Calculated properties

Calculations on a (010) slab of TaNbBi<sub>2</sub> (Imm2, no. 44) (slab thickness = 7.8 Å) with PBE yield a vacuum work function of 3.92 eV.